Simulation summary

At the ωB97X-D3(BJ) level, the gas-phase reaction ScBr₃ + N₂H₄ → Sc(NH₂NH)Br₂ + HBr shows a Sc-Br distance (reacting bond in the first reactant) of 2.41 Å, a Sc-Br Mayer bond order (reacting bond in the first reactant) of 1.12, a Hirshfeld charge on the Sc in the first reactant of 0.59 e, a H-N distance (reacting bond in the second reactant) of 1.02 Å and a H-N Mayer bond order (reacting bond in the second reactant) of 0.99.